1. CaY2Au2AgIn3 (space group Amm2): r²SCAN near-Fermi-level density of states (DOS, window half-width ≈ 0.4 eV) 0.432 states/eV per atom
2. Pt5Ga3 (space group Pbam): GGA-PBEsol near-Fermi-level density of states (DOS, window half-width ≈ 0.4 eV) 0.300 states/eV per atom, shear modulus (VRH average) 54.41 GPa, isotropic Young's modulus in the Voigt–Reuss–Hill (VRH) scheme 150.5 GPa, ν_VRH 0.383, longitudinal acoustic velocity (polycrystalline average) 4.137 km s⁻¹, aggregate shear-wave velocity V_S 1.802 km s⁻¹
3. VSn3S7Se (space group P3m1): MVS near-Fermi-level density of states (DOS, window half-width ≈ 0.4 eV) 0.283 states/eV per atom, DOS spin polarization near E_F 81.68 %, maximum atom-resolved spin moment 1.410 Bohr magnetons
4. Hf5SnSi2 (space group I4/mcm): MS1 near-Fermi-level density of states (DOS, window half-width ≈ 0.4 eV) 0.864 states/eV per atom
5. USb2 (space group P4/nmm): GGA-PBEsol near-Fermi-level density of states (DOS, window half-width ≈ 0.4 eV) 2.166 states/eV per atom, shear modulus (VRH average) 36.72 GPa, isotropic Young's modulus in the Voigt–Reuss–Hill (VRH) scheme 96.23 GPa, C11 125.7 GPa, C12 98.94 GPa, C13 44.65 GPa
6. HfTaNb2S8 (space group C2/m): r2SCAN+D3(BJ) near-Fermi-level density of states (DOS, window half-width ≈ 0.4 eV) 0.356 states/eV per atom
7. BaEu2Cu6Al3 (space group C2/m), +3.6% biaxial strain in the (010) plane: GGA-PBEsol near-Fermi-level density of states (DOS, window half-width ≈ 0.4 eV) 1.460 states/eV per atom, DOS spin polarization near E_F 64.83 %, maximum atom-resolved spin moment 6.795 Bohr magnetons, mean in-plane stress (negative in compression) 3.543 GPa
8. TiSn3S7Te (space group P3m1), under uniaxial strain of +1.2% in the [11-20] direction: rev-vdW-DF2 (remark: doubtful: the average over energy may be far from the value at the Fermi level itself, and can even change the other way) near-Fermi-level density of states (DOS, window half-width ≈ 0.4 eV) 0.353 states/eV per atom
9. gamma-Cu9In4, at 10 GPa: LDA near-Fermi-level density of states (DOS, window half-width ≈ 0.4 eV) 0.176 states/eV per atom
10. Cu4Al (space group P213), biaxially strained by +1% in the (110) plane: GGA-PBEsol (remark: doubtful) near-Fermi-level density of states (DOS, window half-width ≈ 0.4 eV) 0.308 states/eV per atom
11. Co5RuAl6 (space group Cmmm), on the lattice of Rh5RuAl6: GGA-PBEsol near-Fermi-level density of states (DOS, window half-width ≈ 0.4 eV) 0.500 states/eV per atom, shear modulus (VRH average) 90.10 GPa, isotropic Young's modulus in the Voigt–Reuss–Hill (VRH) scheme 213.4 GPa, ν_VRH 0.184, longitudinal acoustic velocity (polycrystalline average) 6.287 km s⁻¹, aggregate shear-wave velocity V_S 3.911 km s⁻¹
12. CeSi2 (space group I41/amd): r²SCAN (remark: doubtful: the result may have an error that comes from the set-up or the analysis) near-Fermi-level density of states (DOS, window half-width ≈ 0.4 eV) 1.622 states/eV per atom